compound; space group; system; measured; functional; remark; result
NbMnIrNi; Pmmm; -; -; r2SCAN+rVV10; -; volume 13.7 Å³/atom
yttrium oxyselenide; P-3m1; -; -; PBEsol on HSE06 bands+SOC; -; "electron mobility at 300 K (mean over directions) 48.62 cm²/(V s); electron mobility at 300 K (in the basal plane) 51.68 cm²/(V s); electron mobility at 300 K (along c) 42.49 cm²/(V s); electron mobility at 300 K (in the strained plane, on average) 51.68 cm²/(V s); electron mobility at 300 K (normal to the strained plane) 42.49 cm²/(V s); hole mobility at 300 K (mean over directions) 31.68 cm²/(V s)"
MgCeSn; I4/mmm; +2% biaxial strain in the (100) plane; -; DFT (PBEsol); -; volume 26.9 Å³/atom
MnNbPt2; P4/mmm; -; -; MS-B86bl; -; "density of states within about 0.2 eV of the Fermi level 0.283 states/eV per atom; mean Fermi velocity 5.390 10⁵ m/s; spin polarisation near the Fermi level -69.25 %; largest spin moment on one atom 2.985 μB"
CsIrSe2; R3m; -; -; SevenNet-l3i5 (machine-learned potential); -; lowest optical phonon at the zone centre (negative if imaginary) 50.71 cm⁻¹
Ce3CrN; Pm-3m; -; -; MACE-MPA-0 (machine-learned potential); -; bulk modulus 66 GPa
Ga2AlBP4; P3m1; -1.5% biaxial strain in the (10-10) plane; -; DFT (PBEsol); -; "energy relative to the unstrained cell 5.604 meV/atom; mean in-plane stress, positive in tension -3.380 GPa"
Sc2AgIn; Fm-3m; -; -; DFT (r2SCAN); without LO-TO splitting; highest zone-center phonon 199 cm-1
InAl3N4; Pm; +2% biaxial strain in the (010) plane, other dimensions held; -; hybrid DFT (HSE06); -; theoretical smallest direct gap 3.040 eV
Zn3SiAl; P63mc; -; -; DFT (PBEsol); without LO-TO splitting; highest zone-center phonon 264 cm-1
SrAg2Sn3; P6/mmm; -; -; BLYP; -; density of states within about 0.2 eV of the Fermi level 0.442 states/eV per atom
CsNaC2; Pmmn; -; -; DFT (r2SCAN); -; formation energy 0.06 eV/atom
Ti2TaNbCu8; C2/m; -; -; DFT (PBEsol); doubtful: it relaxed to a cell whose proportions differ from the given one's by over 8%; "density of states within about 0.4 eV of the Fermi level 0.442 states/eV per atom; shear modulus (Hill average) 81.47 GPa; Young's modulus (Hill average) 211.5 GPa; highest zone-centre vibration of the computed cell 310.1 cm⁻¹; energy of mixing from TiNbCu4 and TiTaCu4 in the Immm structure 0.158 meV/atom; Poisson's ratio (Hill average) 0.298"
YSc2InN4; P4/mmm; -1% biaxial strain in the (001) plane; -; DFT (LDA); -; theoretical smallest direct gap 0.474 eV
SnSi5; I-4m2; -; -; revPBE0; -; theoretical band gap 1.58 eV
CdTe; Pmmn; -; CdTe (phase not stated): band gap = 1.5 eV (unstressed); DFT (r2SCAN); -; theoretical band gap 1.21 eV